* Mg₆Pd₂Cu (P3̄m1, #164): PET-MAD-S 1.6 (machine-learned potential) lowest optical phonon at the zone centre (negative if imaginary) 36.96 cm⁻¹
* Nb₃W₂Mo₄ (P3̄m1, #164): PET-MAD-S 1.6 (machine-learned potential) volume 16.5 Å³ per atom
* In₄GaP₂As₃ (C2, #5), (100) surface plane, slab thickness = 18.7 Å: HISS (remark: doubtful: it includes the strain energy of another functional's geometry) surface energy 1.06 J/m²
* Rb₂CaSn₂Se₄ (C2/m, #12), (010) surface plane, slab thickness = 6.2 Å: hybrid DFT (HSE06) (remark: doubtful: the cell's symmetry or starting geometry may have kept it from a lower structure) ionization energy 4.93 eV
* CsLaTe2 (R-3m), (11-20) surface, 7.0 Å film: HSEsol calculated smallest direct gap 1.814 eV
* Rb2Li2ThO4 (C2/m), N substituting for O (4-fold site), 1 in 16: hybrid DFT (HSE06) (remark: doubtful) calculated widest gap near the Fermi level 2.604 eV
* Ca₂Pt₄Zn₃Sn (P4̄m2, #115), point defect Al_Zn (5-fold site), sublattice concentration 1/12: DFT-PBEsol density of states within about 0.4 eV of the Fermi level 0.356 states/eV per atom
* WMo3ReS10 (Cm), sheet, 1 layer: BEEF-vdW work function 4.44 eV
* IrRhCo₂ (I4̄m2, #119), point defect v_Co⁰ (site 2 of 2), vs. pure elements, 36 atoms/cell: DFT (r2SCAN) formation energy 1.63 eV
* Ti₂MnIr₂CuGa₂ (P4̄m2, #115), point defect Zn_Ga, sublattice concentration 1/8: r2SCAN+SOC density of states within about 0.4 eV of the Fermi level 0.374 states/eV per atom
* Fe₂CoAl₄ (I4/mmm, #139), point defect Ni_Al, sublattice concentration 1/16: DFT (r2SCAN) lattice constant a 5.609 Å, lattice constant c 5.657 Å, mean distance from the doped site to its 6 nearest neighbours 2.425 Å, change in volume per atom -0.775 %
* Ca2ZnNAs (P4/mmm): DFT (r2SCAN) lattice constant a 4.868 Å, lattice constant c 3.900 Å
* Sc₂Ti₂Sn₂N (I4/mmm, #139), (001) surface plane, slab thickness = 22.1 Å: hybrid DFT (HSE06) work function 3.50 eV
* KNaTl₂O₂ (Cm, #8), (010) surface plane, slab thickness = 7.1 Å: DFT-PBEsol electron affinity 2.32 eV
* CaRhBi (Pnma, #62), (010) surface plane, slab thickness = 4.7 Å: r2SCAN+SOC (remark: doubtful: it includes the strain energy of another functional's geometry) surface energy 0.63 J/m²
* LaBr₂ (R3m, #160), two-dimensional (2D) nanosheet, 2-layer: rev-vdW-DF2 density of states within about 0.2 eV of the Fermi level 1.507 states/eV per atom
* TiMo₃ (Cmmm, #65), (010) surface plane, slab thickness = 11.2 Å: DFT (LDA) (remark: doubtful: it includes the strain energy of another functional's geometry) surface energy 3.03 J/m²
* GaSe₂ (P1̄, #2), two-dimensional (2D) nanosheet, 4-layer: HISS calculated band gap 1.74 eV
* CsBiNb₂O₇ (Pmc2₁, #26), point defect P_O (site 4 of 4), sublattice concentration 1/28: DFT (r2SCAN) lattice constant a 11.61 Å, lattice constant b 5.507 Å, lattice constant c 5.584 Å, mean distance from the doped site to its 2 nearest neighbours 2.422 Å, change in volume per atom 3.857 %
* TlHF₂ (I4/mcm, #140), (100) surface plane, slab thickness = 11.7 Å: DFT (LDA) electron affinity 3.77 eV
* Ir₃Rh₂ (I4/mmm, #139): optB88-vdW density of states within about 0.4 eV of the Fermi level 1.121 states/eV per atom
* CoAgAl₂ (I4̄m2, #119), point defect Cu_Co, sublattice concentration 1/9: DFT (LDA) (remark: doubtful: it includes the strain energy of another functional's geometry) substitution energy 0.32 eV
* BiNbO₄ (C2/c, #15): HISS+SOC electron effective mass 1.63 electron masses
* CaCuPtGe₂ (I4̄m2, #119), point defect Na_Ca, sublattice concentration 1/5: DFT-PBEsol density of states within about 0.4 eV of the Fermi level 0.433 states/eV per atom